DFT results

| Formula | Symmetry | Case | Functional | Remark | Heat of formation [eV atom⁻¹] |
|---|---|---|---|---|---|
| MoTe4Zr | Cm | nanosheet, number of layers: 1 | rev-vdW-DF2 | doubtful: it includes the strain energy of another functional's geometry | -0.32 |